First-principles data

PBEsol ΔSCF on r²SCAN+rVV10 geometries predicts that an N atom (in C6H18HfN3; bonded to 2 C and Hf; one of 2 alike) of the adsorbed product of the step Hf(NMe2)4 → Hf(NMe2)3* + NMe2* on adsorbate-free hexagonal La2O3(0001) (coverage 0.83 per nm²) (remark: not checked against measurements; the product may have lower forms; a little less sure, as it converged slowly) has a N 1s ΔBE (ref.: N bound to 2 C and 1 Hf in gaseous Hf[N(CH3)2]4) of -1.46 eV.
ωB97X-D3(BJ) gives gaseous RuClBr2 (name: dibromochlororuthenium) a ruthenium–chlorine distance of 2.199 Å, a shortest Ru–Br bond length (central atom to ligand) of 2.292 Å, a longest Ru–Br distance from the central atom to a ligand of 2.330 Å, an angle Br-Ru-Br of 104 °, a smallest Br–Ru–Cl valence angle of 105 ° and a widest Br–Ru–Cl angle of 151 °.
r²SCAN ΔSCF on r²SCAN+rVV10 geometries gives a C atom (in C4F6; bonded to 2 F and C) of reacted hexafluorobutadiene (turned into C5H3F6 (with CH3 from the slab, on Si)) on α-cristobalite SiO2(101) with OSiMe3 and OH coverages of 2.4 and 2.4 nm⁻² (coverage 0.61 per nm²) (remark: not checked against measurements; one of several forms of this termination; other products may be lower) a ΔEB(C 1s) relative to C coordinated by 2 F and one C in C4F6 gas of -1.63 eV, a C 1s BE shift due to initial-state effects (ref. C bound to 2 F and C in C4F6 vapour) of -0.90 eV and a ΔBE_final-state(C 1s) vs. C bonded to 2 F and C in C4F6(g) of -0.73 eV.
RPBE on rescaled r²SCAN geometries predicts that an O interstitial defect (O_i) in Nb (space group Im-3m, No. 229) (under 1 bar of O2, if no compound forms) (remark: the same calculation in r2SCAN missed its lab check on heats of solution; beyond the dilute limit, so only a formal value) has a log10 of the oxygen solubility (atoms per host atom) at 100 °C of 41.5, a log10 of the oxygen solubility (atoms per host atom) at 400 °C of 21.2 and a log10 of the oxygen solubility (atoms per host atom) at 800 °C of 11.8.
scalar-relativistic ωB97M-V gives an isolated system of one neutral boron atom and one neutral sulfur atom (lowest electronic state found, relative to the separate atoms) (remark: not checked against measurements) an interatomic potential energy U(r) at r = 0.7 Å of 91.36 eV, an interatomic potential energy U(r) at r = 0.8 Å of 58.59 eV, an interatomic potential energy U(r) at r = 0.9 Å of 35.37 eV, an interatomic potential energy U(r) at r = 1 Å of 19.11 eV, an interatomic potential energy U(r) at r = 1.1 Å of 8.365 eV and an interatomic potential energy U(r) at r = 1.2 Å of 1.638 eV.
PBE0-D3(BJ)//ωB97X-D3(BJ) predicts that the gas-phase dissociation BMe2(NHtBu) → BMe2 + NHtBu (remark: not checked against measurements) has a dissociation energy at 0 K of 5.33 eV.
HSE06 gives an N atom (bonded to 2 Si at 1.62 to 1.63 Å with an angle of 130°; 0.0 Å from the defect's centre; 1.8 Å into the amorphous SiO2 from the interface) at an N dangling bond (backed by two Si) (charge -1; 1.8 Å into the amorphous SiO2 from the interface) in a stack of N-incorporated SiO2 on Si(001) (remark: one small model of the interface) an IAO partial charge on N in the ground state of -1.23 e.
optB88-vdW//rev-vdW-DF2 predicts that O2_ad on the rhodium (111) facet already bearing Cp ligands at a surface density of 1.9 nm⁻² (1.57 nm² cell) (remark: the same calculation in rev-vdW-DF2 missed its lab check on clean surfaces) has a binding energy to the surface (negative if bound) of -1.99 eV.
optB88-vdW//rev-vdW-DF2 gives an adlayer of atomic I on Si-terminated ZrSi2(021) (axes c < a < b) (0.92 nm² cell) (remark: not checked against measurements) an average formation energy per adsorbate with respect to I2 gas, 1.1 adsorbates/nm² of -1.88 eV, an average formation energy per adsorbate with respect to I2 gas, 2.2 adsorbates/nm² of -1.84 eV, an average formation energy per adsorbate with respect to I2 gas, 3.3 adsorbates/nm² of -1.73 eV, an average formation energy per adsorbate with respect to I2 gas, 4.4 adsorbates/nm² of -1.64 eV, an average formation energy per adsorbate with respect to I2 gas, 5.5 adsorbates/nm² of -1.57 eV and an average formation energy per adsorbate with respect to I2 gas, 6.6 adsorbates/nm² of -1.49 eV.
scalar-relativistic r²SCAN predicts that an isolated system of one neutral silver atom and one neutral tellurium atom (lowest electronic state found, relative to the separate atoms) (remark: not checked against measurements) has an interatomic potential energy U(r) at r = 1.4 Å of 45.86 eV, an interatomic potential energy U(r) at r = 1.5 Å of 28.95 eV, an interatomic potential energy U(r) at r = 1.6 Å of 17.97 eV, an interatomic potential energy U(r) at r = 1.8 Å of 6.027 eV, an interatomic potential energy U(r) at r = 2 Å of 0.864 eV and an interatomic potential energy U(r) at r = 2.2 Å of -1.272 eV.
RPBE//rev-vdW-DF2 predicts that the elementary step Si2H6_ad → 2 SiH3_ad on Mo(110) with a Br precoverage of 3.6 × 10¹⁴ atoms/cm² (1.12 nm² cell) (remark: an adsorbed state may be short-lived; only an estimate, as no saddle converged; further bonds break past the saddle) has an activation energy of the reverse reaction from the separately adsorbed products of 2.04 eV.
r²SCAN+rVV10//rev-vdW-DF2 predicts that the reaction IrF6* + SiH3* → IrF5* + SiH3F* on Si-terminated IrSi(011) (axes b < a < c) (remark: this method puts whole depositions too far uphill) has a ΔE_rxn (species adsorbed separately) of -0.93 eV.
B3LYP-D4/C-PCM gives the intermediate in the aqueous cleavage of the Si-C bond of Si(CH2SiH3)2(OH)-CH2SiH3 (a cluster model of SiC or SiCO) by OH⁻ (3 further explicit waters, etchant at 1 mol/L, associative path; at this point: adduct) a Si-C bond distance (bond to the leaving group) of 1.909 Å.
RPBE predicts that a vacant Si site (Va_Si) in Pd2Si (space group P-62m, No. 189) (remark: the same calculation in r2SCAN missed its lab check on diffusion in compounds; the crystal distorts easily, so it may depend on the cell) has an effective formation energy at 300 °C and exact stoichiometry of 1.32 eV.
transition-state theory on rev-vdW-DF2//r²SCAN+rVV10 predicts that the reaction HfCl4 → HfCl3* + Cl* at a full inhibitor layer of methanethiol (bound by MeSH → CH3S* + ½ H2; 8.1 per nm²) on bare tungsten(110) (1.48 nm² cell, gas at 10 Pa) (remark: not checked against measurements; a product has no bond to the surface, and might desorb; other bonds change too; the inhibitors move aside, over an unknown barrier; with estimated vibrations) has a log10(k_rev/s⁻¹) at 250 °C of 11.7.
rev-vdW-DF2 predicts that the reaction NH* → H* + N* on Al-terminated Al3Ti(110) (remark: not checked against measurements) has a ΔE_rxn (species adsorbed separately) of 0.41 eV.
r2SCAN predicts that amorphous Ta50C25N25 with one added Al atom (relaxed from the largest voids, mean over sites) (remark: a learned potential made the glass) has an electrons lost by Al at its resting site (Bader analysis) of 1.90 e, a Bader atomic volume of Al in the relaxed resting position of 6.1 Å^3, a local magnetic moment of Al in the relaxed position of 0.0 μB and a minimum interatomic distance to Al at its resting site of 1.96 Å.
a collision-limit estimate on ωB97M-V//PBE0-D3(BJ) predicts that the gas-phase reaction [AlCl2(SH)]2 → 2 AlCl2(SH) (remark: not checked against measurements) has a log10 of the upper-bound first-order rate constant (s⁻¹) in the high-pressure limit at 200 °C of 1.8, a log10 of the upper-bound first-order rate constant (s⁻¹) in the high-pressure limit at 300 °C of 5.1 and a log10 of the upper-bound first-order rate constant (s⁻¹) in the high-pressure limit at 400 °C of 7.4.
PBEsol at r²SCAN's lattice predicts that a F–O defect pair (F_i–O_i) in Si (charge -1, Cs symmetry, local vibrational mode: the 2nd highest of 2) has a harmonic wavenumber for a supercell of 64 lattice sites with single-k-point sampling of 644 cm-1.
r²SCAN+rVV10 gives O-deficient orthorhombic Pca2_1 HfO2 with uncompensated vacancies on 1.56% of the O sites (stress-free, Hf32O63 cell, uniform polarization reversal with the polar and spacer layers swapping roles) (remark: not checked against measurements; another path to the same state is lower) a polarization switching barrier of 104.5 meV per formula unit.
ωB97M-V//ωB97X-D3(BJ) gives the gas-phase dissociative electron attachment e⁻ + InCpMe2 → InMe2⁻ + Cp (remark: not checked against measurements) a 0 K thermochemical threshold energy of 1.35 eV.
LDA on r²SCAN+rVV10 geometries predicts that a slab model of the orthorhombic Pca21 HfO2 (110) surface (free-standing, 8 cation layers) (polar axis c, with 1 H2O taken up on each face per 36 Å² cell) (remark: the same calculation in r2SCAN+rVV10 missed its lab check) has an E_surf (mean of both faces, relative to the crystal and free H2O at 0 K) of 0.8 J m-2 and a ΔE per adsorbed H2O with respect to the clean film (negative when adsorption is favored) of -2.400 eV.
ωB97M-V/SMD//B3LYP-D4 gives the aqueous cleavage of the Si-N bond of Si(OH)3-NHSiH3 (a cluster model of silicon nitride) by water (helped by NH4⁺) (3 further explicit waters, etchant at 1 mol/L, associative path) (remark: this method missed its lab check) an electronic energy ΔE of the prereaction complex referenced to the free reactants of -44.8 kJ mol⁻¹, an electronic energy of the first transition state (Si–O bond formation with hydrogen transfer) with respect to the isolated reactants of 7.3 kJ mol⁻¹, an electronic energy of adduct IM1 with respect to the separated reactants of -11.0 kJ mol⁻¹, an electronic energy ΔE of the second TS (transfer of 2 H) measured from the separated reactants of 0.2 kJ mol⁻¹, a ΔE_elec of INT2 (adduct) vs. separated reactants of -52.2 kJ mol⁻¹ and an electronic energy ΔE of the third TS (rupture of the Si–N bond) measured from the isolated reactants of -38.5 kJ mol⁻¹.
PBEsol (partly with r²SCAN force constants) + T-matrix and Boltzmann transport gives an In-on-Al substitution (In_Al) in AlN (neutral, 1e20 defects/cm³, averaged over directions) (remark: the same calculation in r2SCAN missed its lab check) a 300 K lattice thermal conductivity with phonon MFPs boundary-limited to 20 nm of 28.9 W/mK, a 300 K lattice thermal conductivity with phonon MFPs boundary-limited to 100 nm of 59.6 W/mK and a 300 K lattice thermal conductivity with phonon MFPs boundary-limited to 1000 nm of 90.6 W/mK.